First-principles data

formula	symmetry	system	functional	remark	result
MgIn2SiO6	R-3, rhombohedral	-	LDA	-	volume per atom 9.9 Å^3/atom
ordered CdBeS0.5Se1.5	Amm2, orthorhombic	-	r2SCAN	-	volume per atom 21.7 Å^3/atom
NiSb2	Pnnm	-	r2SCAN	-	Debye temperature from elastic constants 299.8 K
CoRh2In	Fm-3m, cubic	-	r2SCAN	-	average DOS within approximately ±0.2 eV of the Fermi level 1.129 states/eV per atom; average Fermi velocity 1.747 10⁵ m/s; spin polarization around the Fermi energy -78.97 %; largest atomic spin magnetic moment 2.210 μB
Cr2Sn	I4/mmm, tetragonal	-	optB86b-vdW	-	average DOS within approximately ±0.2 eV of the Fermi level 0.861 states/eV per atom; average Fermi velocity 3.199 10⁵ m/s
CaZr2TeO8	Cmmm, orthorhombic	-	PBEsol	-	direction-averaged hole mass m_h (harmonic mean) 2.237 m_0; G_VRH 81.40 GPa; Young's modulus E in the Hill approximation 211.6 GPa; Poisson's ratio ν_H in the Hill approximation 0.300; longitudinal sound velocity v_l (polycrystalline) 7.406 km s⁻¹
Y2Cu2Zn	Immm, orthorhombic	-	r2SCAN	-	volume per atom 19.6 Å^3/atom
AlSiP	R3m, rhombohedral	-	PBEsol	-	computed minimum direct band gap 1.782 eV
Ta4Au	I4/m	+2% biaxial strain in the (110) plane	HISS	-	volume per atom 18.1 Å^3/atom
SrBaNI	P6_3mc, hexagonal	-	r2SCAN	-	formation enthalpy -1.36 eV per atom
LaCuAs2	R-3m, rhombohedral	-	PBEsol	-	average DOS within approximately ±0.2 eV of the Fermi level 0.502 states/eV per atom; C11 116.9 GPa; C12 102.4 GPa; C13 43.96 GPa; C33 159.8 GPa; C44 -2.02 GPa
SrMgPdSi2	F222, orthorhombic	-	WC	-	volume per atom 19.4 Å^3/atom
La2ScRhZn2	I4/mmm, tetragonal	-	r2SCAN+D3(BJ)	-	average DOS within approximately ±0.4 eV of the Fermi level 0.801 states/eV per atom
Sr2N2H	C2/c, monoclinic	-	BEEF-vdW	-	formation enthalpy -0.55 eV per atom
Zn4O3S	I-42m, tetragonal	at p = 8 GPa	r2SCAN	-	unit cell dimension a 4.707 Å; unit-cell parameter c 9.155 Å; ρ 5.593 g/cm^3; mean nearest-neighbor separation 1.985 Å; shortest S–neighbor distance in the first coordination shell 2.233 Å; maximum first-shell S–neighbour separation r_max 2.233 Å
FeMn3PtNi4	Imm2	-	PBEsol	not the ground state	average DOS within approximately ±0.4 eV of the Fermi level 1.266 states/eV per atom; spin polarization around the Fermi energy 15.54 %; G_VRH 83.86 GPa; Young's modulus E in the Hill approximation 213.8 GPa; highest Γ-point phonon frequency of the simulation cell 285.1 cm^-1; largest atomic spin magnetic moment 3.124 μB